Calculated properties

interstitial potassium near the Si(001)/SiO<sub>2</sub> interface (model 2), 0.4 Å into the amorphous SiO2 from interface 1, bonded to 6 O at charge +1 by HISS (remark: one site in one model; shallow levels aren't counted) → stable charge across the gap of Si 1 e